First-principles data

Calculations on N$_3$Zr$_4$ in P4/mmm, #123 with DFT (r2SCAN) yield a K$_0$ of 216 GPa.